[HSE06 + transition-state theory with r2SCAN prefactors] an O vacancy in amorphous InGaZnO4 (cooled at 270 K/ps), 168-atom sample no. 5 (remark: a learned potential made the glass; not checked against measurements; corrected for the glass's own relaxation; a lower path may be missing): activation energy E_a for diffusion of the defect with charge +2 between 100 and 400 °C = 0.96 eV, log₁₀(D₀ / cm² s⁻¹) for charge state +2, 100–400 °C = -2.8
[r²SCAN] zinc-blende Si0.5Ge0.5, cobalt substituting for silicon, ordered alloy, ground-state structure in each charge state (remark: not checked against measurements): E(-/0) - E_VBM = 0.29 eV, linear pressure coefficient of ε(0/-1) − E_VBM = 8 meV/GPa, rate of change with pressure of E_C − E_T for the (0/-1) level = -25 meV/GPa
[r2SCAN + Landauer transport] B20 CoSi(001) / about 10 Å of melt-quenched TiN / B20 CoSi(001) junction, lowest total energy among 3 small samples, stack order bottom → top, close-packed rows aligned parallel (remark: this method missed its lab check on sharp joins of pure metals; a learned potential made the glass; the film is partly ordered; sensitive to the cell, as the crystal has few channels): RA = 92.1 fΩ m², mean probability of electron backscattering at the interface = 85.8 %, Landauer G/A = 0.009317 ×10¹⁵ S/m²
[RPBE//rev-vdW-DF2] *C2H4 → *CH2CH + *H over Cu(111): transition-state energy referenced to the vapor-phase reactant = 1.80 eV
[transition-state theory on r2SCAN+rVV10] amorphous HfO2 with 6.7 OH per nm², tetrakis(dimethylamido)hafnium adsorbed on a full inhibitor layer of butylphosphonic acid (bound by BuPO3H2 + OH* → PC4H10O3* + H2O; 3.3 per nm²), 1.19 nm² cell, gas at 10 Pa (remark: not checked against measurements; one patch of a glass that a learned potential made; with estimated vibrations): log10 θ_eq of the intact molecule at 250 °C, neglecting reactions = -8.5
[HISS] α-quartz silica (P3221), nitrogen substituting for oxygen, N↑ − N↓ equivalent to 2 μB at q = +1 and 1 μB at q = 0 (remark: such values missed their lab check): PL band width W(0 K) for electron capture by the +1 state = 0.77 eV
[HSE06-D3//r2SCAN+rVV10] EtI adsorbed on β-Si3N4(0001) with 6.0 F and 6.0 NH per nm², not dissociated, surface concentration 0.67E14 cm-2 (remark: not checked against measurements): adsorbate binding energy E_b (more negative = stronger binding) = -0.54 eV
[PBEsol] single Pd atom adsorbed on Pd(111): adatom–Pd bond length (shortest) at the most stable site = 2.55 Å, adatom height at the lowest-energy site, relative to the outermost atom of the clean surface = 1.92 Å, Bader charge at the most stable site = 0.05 e, size of the adatom's Hirshfeld spin moment at its lowest-energy binding site = 0.00 μB, E(hcp) − E(fcc) = 0.086 eV
[ωB97M-V//r2SCAN+rVV10] hydroxylated m-ZrO2(-111), bridging OH coverage 4.5 nm⁻², Mo(CO)6 adsorbed, lateral cell area: 1.33 nm² (remark: not checked against measurements): molecular adsorption energy, E(surface + molecule) − E(surface) − E(molecule) = -0.76 eV
[scalar-relativistic r2SCAN] neutral Rb atom interacting with a neutral Lu atom in vacuum, unrestricted formalism, lowest electronic state obtained: 2M_S at R = 0.35 Å = 0.00, 2M_S at R = 0.4 Å = 0.00, 2M_S at R = 0.45 Å = 2, 2M_S at R = 0.5 Å = 2, 2M_S at R = 0.6 Å = 0.00, 2M_S at R = 0.7 Å = 0.00
[ωB97M-V//r2SCAN+rVV10] H-covered Si(001)-2×1, strained by −1.5% in its plane, reaction SiCl2(g) + H* → SiHCl2* (insertion in a surface bond) at a surface Si atom, 2.29 nm² slab cell (remark: not checked against measurements): E_ads of the unreacted molecule (negative = bound) = -0.50 eV, reaction energy ΔE, separated reactants → product = -1.81 eV
[rev-vdW-DF2] Al(CH3)3/Al-terminated RuAl(100) with an F precoverage of 16.7 nm⁻², simulation cell of 1.07 nm² in the surface plane (remark: this method missed its lab check on clean surfaces; the surface itself rearranges; an adsorbed state may be short-lived; it binds differently on the clean surface): coverage-induced change in adsorption energy from the clean surface (positive if weaker) = 1.06 eV
[PBE0-D3(BJ)/SMD//B3LYP-D4] breaking of the Si-O bond in a cluster model of SiO2, SiF3-OSiH3, on reaction with HF2⁻ in the aqueous phase, 1 M etchant, 3 more waters treated explicitly, associative channel (remark: this method missed its lab check; in ωB97M-V/SMD it lies below a neighboring minimum, so is no barrier from that side): Gibbs free energy of the first transition state (Si-F bond formation and H transfer) relative to the separated reactants at 25 °C = 25.5 kJ mol⁻¹, ΔG‡ for H transfer via TS3 measured from the separated reactants at 25 °C = -29.2 kJ mol⁻¹
[r2SCAN-D4/SMD//B3LYP-D4] aqueous cleavage of the Sn-O bond of Sn(CH3)(OH)2-OSn(OH)2CH3 (a cluster model of a tin-oxo resist) by oxalic acid, 3 additional explicit water molecules, 1 M etchant, pathway in which the metal first binds the incoming group (remark: this method missed its lab check; no saddle was found, so a constrained structure stands in for it; includes the metal's uptake of water; the metal may hold too few waters; forms with a further bridge, which can be much lower, were left out): G(TS1) − G(separated reactants) for Sn–O formation at 25 °C = -12.5 kJ mol⁻¹
[PBE0-D3(BJ)//ωB97X-D3(BJ)] gas-phase ion-pair formation e⁻ + W(O)Me → WMe⁺ + O⁻ + e⁻ (remark: not checked against measurements): reaction threshold energy from thermochemistry at 0 K = 13.10 eV
[rev-vdW-DF2] formation of CH2C* and C2* from CH2CCC* on the Ni/Si-terminated (111) facet of NiSi already carrying 13.0 Si adatoms per nm², simulation cell of 1.16 nm² in the surface plane (remark: this method missed its lab check on clean surfaces' barriers; the surface itself rearranges): E_TS − E_IS, with the adsorbed reactant as initial state = 1.52 eV, activation barrier for the back reaction starting from separately adsorbed products = 1.20 eV